Calculated properties

- Pt4Te4SSe3 (Cm, #8), on the lattice of Sn4Te4SSe3: rVV10 (remark: without LO-TO splitting) highest Γ-point phonon frequency 212 cm⁻¹
- BaSrMgTe3 (Cmcm, #63): r2SCAN meta-GGA m_e* 0.41 m0
- ordered Sc0.5Al0.5N (R-3m, #166), at 8 GPa: DD-r²SCANH computed bandgap energy 1.9 eV
- Nb7V (I4/mmm, #139): PET-MAD-S 1.6 (machine-learned potential) elastic tensor component C44 7.15 GPa, ν (Hill average) 0.443, v_L (polycrystal) 4.063 km/s, transverse elastic wave velocity in the polycrystal 1.299 km/s, Debye temperature from elastic constants 169.1 K